First-principles data

r2SCAN+rVV10 run on non-crystalline B-H-Si (12 at.% H and 10 at.% Si, balance B, 1.685 g/cc) (remark: a learned potential made the glass) finished: modulus of elasticity in tension = 110.448 GPa, ⟨CN⟩ = 5.517, mean bond length = 1.839 Å, per-atom formation energy = 0.267 eV per atom, pressure P = -3.262 GPa